DFT results

Within harmonic transition-state theory on rev-vdW-DF2, the reaction RhO(chd)* → Rh(chd)* + O* on Rh(100) (chd: 1,3-cyclohexadiene) (remark: this method missed its lab check on barriers) is found to have a log10 of the forward rate coefficient in s⁻¹ at 200 °C of 10.8, a log10 of the forward rate coefficient in s⁻¹ at 300 °C of 11.2, a log10 of the forward rate coefficient in s⁻¹ at 400 °C of 11.5 and a log10 of the site-normalized backward rate constant in s⁻¹ at unit coverages, 300 °C of 10.0.
Within DFT-PBEsol, the band of the O-H stretch of OH bonded to two Al (the lower in wavenumber of 2 such; 3 modes per cell) at the reacting site before the step Ru(dmbd)(CO)3 → Ru(dmbd)(CO)2* + CO (dmbd = 2,3-dimethylbutadiene) on hydroxylated α-Al2O3(0001) surface with 15.3 bridging OH groups per nm² (1.4 nm² cell) (remark: not checked against measurements) is found to have an IR intensity per cell from the dynamic dipole normal to the surface of 21 km/mol.
One impact of a neutral 25 eV Ne atom on amorphous SiO2 (1.4 free OH nm⁻²) (incident along the normal, on a line that passes 0.34 Å from O 0.6 Å below the top and 1.46 Å from Si 1.2 Å below the top, slab at 0 K) was studied in r2SCAN molecular dynamics (remark: not checked against measurements; one trajectory, not a mean; a learned potential made the glass), where its outgoing angle of the reflected neon atom with respect to the surface normal equals 52 deg and its lab-frame scattering angle of reflected Ne w.r.t. its incident direction equals 128 deg.
A C atom (in C6H16HfN2; bonded to 2 H, N and C; one of 2 alike) of the adsorbed product of the step O-H* + O-Hf(NEtMe)3* → (O)2Hf(NEtMe)2* + HNEtMe (earlier: Hf(NEtMe)4 binds at O-H and loses NEtMe as HNEtMe) on HfO2 (amorphous, 6.7 surface OH per nm²) (coverage 0.84 per nm²) was studied in r2SCAN ΔSCF on r2SCAN+rVV10 geometries (remark: not checked against measurements; one small patch, and a learned potential made the glass; the product may have lower forms), where its XPS chemical shift of C 1s vs. C bonded to 2 H, N and C in Hf(NEtMe)4(g) equals -0.71 eV, its initial-state effect on the C 1s BE shift, referenced to C with 2 H, N and C neighbours in gas-phase tetrakis(ethylmethylamido)hafnium equals 0.09 eV and its screening contribution to the C 1s binding-energy shift relative to gas-phase tetrakis(ethylmethylamido)hafnium (C bonded to 2 H, N and C) equals -0.80 eV.
Within r2SCAN+rVV10, an Al atom (in C4H10AlO; bonded to O and C, and to 2 O of the surface) of the adsorbed product of the step O-H* + AlMe2(OiPr) → O-AlMe(OiPr)* + CH4 on Ge(100)-2×1 surface saturated with H–Ge–Ge–OH dimers, all oriented the same way within a row (coverage 0.78 per nm²) (remark: the product may have lower forms) is found to have an Al–O bond length of 1.73 Å, an Al–C bond length of 1.95 Å, a shortest Al–O bond length to the surface of 1.75 Å, a length of the longest bond from aluminum to surface oxygen of 1.93 Å and a height relative to the topmost heavy atom of the surface before adsorption of 0.9 Å.
Be substituting for In at an undissociated screw dislocation in cubic InP (indium(III) phosphide) (space group No. 216) (Burgers vector 1/2⟨110⟩, line along ⟨110⟩, core structure: glide set, reconstructed with a double period, one defect per 16.7 Å of line) was studied in DFT-r2SCAN (remark: not checked against measurements), where its +1/-1 charge-state transition energy at the dislocation core, referenced to the bulk valence band edge equals 0.66 eV.
the reaction CH* → C* + H* on Ni-terminated δ-Ni2Si(100) (axes b < a < c) precovered with 13.4 Si per nm² (1.05 nm² cell) was studied in optB88-vdW//rev-vdW-DF2 (remark: not checked against measurements; the surface itself rearranges), where its reaction energy for separately adsorbed reactants and products equals 0.55 eV.
Within r2SCAN+rVV10, the reaction Si-O + CH3OH → Si-OCH3 + H-O of one molecule with one Si-O bond in organosilicate glass (SiCOH) with CH3/Si = 1 (Si22C22O33H66 model) (at one 1.64 Å bond picked for a low transition state, with the attacked Si bonded to 3 O and 1 C, and the leaving O to 2 Si at an angle of 127° to the bond, at the transition state) (remark: the glass is a bond-switching model) is found to have a partial charge of the attacked silicon from Bader analysis of 3.13 e, a Bader charge q(O) of the leaving atom of -1.54 e, an AIM charge on the oxygen atom from the reactant molecule of -1.34 e and a Bader charge q(H) of the transferred atom of 0.66 e.
the reaction IrCp(CO)2* → Ir(CO)2* + (Cp)* on Ir(111) precovered with 7.4 O per nm² (1.61 nm² cell) was studied in rev-vdW-DF2 (remark: this method missed its lab check on clean surfaces' barriers; the barrier may be far too high, as the path may not begin at the reactant's lowest pose; DFT didn't follow the whole path), where its energy barrier for the surface reaction from the adsorbed initial state equals 1.16 eV and its transition-state energy referenced to the vapor-phase reactant equals -1.17 eV.
An In atom (bonded to 5 O and 1 H; to 6 O without the defect; 2.10 Å from the defect) at an O vacancy holding one H (charge -1; as H on metal; the missing O was bonded to 2 In and 2 Zn; nearest metals Zn at 1.8 Å, Zn at 1.9 Å, In at 2.1 Å, In at 2.6 Å and Zn at 3.7 Å) in a-In–Ga–Zn–O with cation ratio In:Ga:Zn = 3:1:1 was studied in LAK on r2SCAN geometries (remark: such values missed their lab check, which had only other elements; a learned potential made the glass; it may ionize in a larger cell; metals trap two of the electrons, and in HSE06 such forms are almost never as stable as charge +1), where its ¹¹⁵In NMR quadrupolar coupling parameter C_Q equals -179 MHz.
Within HISS, C on Ga's site with added H near the interface of Al2O3 on GaN(0001) (1.3 Å into the GaN from interface 1, the Ga face, (0001), of GaN against Al2O3) (remark: one site in one model; one charge is only metastable; the same calculation in HSE06 missed its lab check) is found to have a trap energy E_T − E_V for the 0/-1 transition, with respect to the GaN valence band of 4.08 eV.
An interstitial sulfur atom in tetragonal WSi2 (tungsten disilicide) (space group No. 139) (under 1 bar of S2, if no compound forms) was studied in PBEsol on rescaled r2SCAN geometries (remark: not checked against measurements), where its log₁₀ c_eq (dissolved S atoms per host atom, T = 100 °C) equals -83.5, its log₁₀ c_eq (dissolved S atoms per host atom, T = 400 °C) equals -48.6 and its log₁₀ c_eq (dissolved S atoms per host atom, T = 800 °C) equals -32.4.